Calculations on In substituting for Zn (InZn) (site 1 of 3) in ordered Mg0.25Zn0.75O in P3m1, no. 156 (16.7% In substitution) with revPBE+D3(BJ) (remark: doubtful) yield a net μ_spin per cell of 0.118 μB and a largest atomic spin magnetic moment of 0.022 μB. With LDA, we obtain for In substituting for Zn (InZn) (site 1 of 3) in ordered Cd0.25Zn0.75S0.5Se0.5 in P3m1, no. 156 (16.7% In substitution) (remark: doubtful) a net μ_spin per cell of 0.187 μB and a largest atomic spin magnetic moment of 0.061 μB.